Calculations on a Ru4FeGa5(110) slab (P4/mmm) (8.4 Å film) with MACE-MPA-0 (machine-learned potential) yield a surface energy of 1.41 J/m2. With r²SCAN, we obtain for Re on the vanadium site (Re_V) in tetragonal zircon BiVO4 (I4_1/amd) (1 in 6) a net spin moment of the cell of 2 μB.